First-principles data

* Nb6MoCr in I4/mmm, antimony substitutional on chromium (Sb_{Cr}), 1 of 4 replaced: DFT-PBEsol energy of substitution -0.31 eV
* PtS in P42/m, Ir substituting for Pt (site 1 of 3), 1 in 16: DFT-r2SCAN energy of substitution 1.44 eV
* TiMo2 in Fd-3m, manganese substitutional on molybdenum (Mn_{Mo}), 1 of 16 replaced: DFT (LDA) (remark: doubtful: it includes the strain energy of another functional's geometry) energy of substitution -0.25 eV
* Ga4Al2N3P3 in P2, zinc substitutional on aluminum (Zn_{Al}) (site 1 of 2), 1 of 8 replaced: DFT-HSE06 (remark: doubtful) energy of substitution 2.07 eV
* L12 TiRh3, bismuth substitutional on titanium (Bi_{Ti}), 1 of 8 replaced: DFT-HSE06 (remark: doubtful) energy of substitution 2.49 eV
* In3AlAs2Sb2 in Cm, germanium substitutional on antimony (Ge_{Sb}) (site 1 of 4), 1 of 8 replaced: optPBE-vdW (remark: doubtful: it includes the strain energy of another functional's geometry) energy of substitution 0.65 eV
* Ga2AlSb3 in P31m, tin substitutional on aluminum (Sn_{Al}), 1 of 6 replaced: PET-MAD-S 1.6 (machine-learned potential) energy of substitution 0.65 eV
* Sc3IrO in Cmcm, S substituting for O, 1 in 6: TM (remark: doubtful: it includes the strain energy of another functional's geometry) energy of substitution 3.26 eV
* Cu3Au-type Mn3Ge, cadmium substitutional on manganese (Cd_{Mn}), 1 of 24 replaced: DFT-PBEsol energy of substitution 1.53 eV
* ditantalum silicide in I4/mcm, palladium substitutional on tantalum (Pd_{Ta}), 1 of 16 replaced: r²SCAN+D3(BJ)+SOC energy of substitution 0.99 eV
* CaAl2Te4 in Cccm, Bi substituting for Te (site 2 of 2), 1 in 16: DFT-PBEsol energy of substitution 1.93 eV
* indium monoarsenide, rhenium substitutional on indium (Re_{In}), 1 of 16 replaced: PET-OMat-S+D3(BJ) (machine-learned potential) energy of substitution 2.85 eV
* Cd5ZnS5Te in P3m1, Hg substituting for Cd (site 3 of 5), 1 in 20: r²SCAN+D3(BJ) energy of substitution 1.20 eV
* PdAuAgIn in I-4m2, nickel substitutional on palladium (Ni_{Pd}), 1 of 8 replaced: DFT-r2SCAN energy of substitution 1.11 eV
* SrCa2ZnO4 in Cmcm, Al substituting for Zn, 1 in 4: DFT-r2SCAN energy of substitution -1.37 eV
* Ba2IrGaN in P4/mmm, strontium substitutional on barium (Sr_{Ba}), 1 of 12 replaced: PET-MAD-S 1.6 (machine-learned potential) energy of substitution 0.06 eV